Computed values

GaN(0001):H, neutral Ca atom on Ga's site, fractional H surface coverage 0.75, slab supercell with 1.05 nm² surface area per side by HSE06-D3(BJ)//r2SCAN+rVV10 (remark: r2SCAN+rVV10 missed its lab check; includes a rearrangement of the surface; its electronic state is in doubt; may include the trapping of the dopant's carrier; the polar slab has an unscreened field) -> segregation energy from the fifth atomic layer to the top atomic layer (a threefold site) (negative if favourable) -1.84 eV, segregation energy from the fifth atomic layer to the third atomic layer (negative if favourable) -0.54 eV